| compound | space group | system | theory | remark | change in rigid work of separation per Li atom relative to the pure crystal [eV] | peak cohesive stress in unrelaxed cleavage, approximated by the stress at r2SCAN's peak-stress opening [GPa] | peak traction change Δσ_max/σ_max,0 relative to the pure crystal (estimated at the r²SCAN peak opening) [%] |
|---|---|---|---|---|---|---|---|
| iridium | Fm3̄m, #225 | (111) cleavage with Li replacing Ir atoms at the fracture plane, 1 Li per 4 primitive in-plane unit cells (planar density 3.91 × 10¹⁴ cm⁻²), electrically neutral cell, fracture plane between layers initially 2.22 Å apart | r²SCAN+rVV10 on r²SCAN geometries | not checked against measurements | 0.02 | 43.0 | -4.6 |